Computed values

* Ba3SnS4 [R3m]: r²SCAN r2SCAN electronic dielectric constant 5.25
* wolframite-type ScTaO4 [P2/c]: r²SCAN r2SCAN electronic dielectric constant 4.66
* Br4 Hg1 La2 S2 [C2/m]: r²SCAN r2SCAN electronic dielectric constant 4.66
* Ca1 Ge1 O3 [R-3c]: r²SCAN r2SCAN electronic dielectric constant 4.05